Computed values

Calculations on rhombohedral Tc3GeAs6 (#166) with r2SCAN+rVV10 yield a formation energy of -0.3 eV per atom.
With HSE06, we obtain for ZnSnP2 (P-4m2) a calculated band gap of 1.3 eV. In experiments on ZnSnP2 (I-42d), the band gap is 1.66 eV.